[PBEsol] Ir [Fm-3m], adsorbed F* on the (111) facet, unreconstructed, with the B step (close-packed, with a triangular microfacet), on the vicinal (332) surface with terraces 12.5 Å wide, one F per 8.1 Å of step, with F in the terrace's middle, bonded to 2 Ir of the terrace (remark: not checked against measurements; on a coarse k-mesh; may be a saddle): energy above its best site in the terrace's middle (the lower of its 2 distinct values) = 0.22 eV, energy above its best site in the terrace's middle (the higher of its 2 distinct values) = 0.25 eV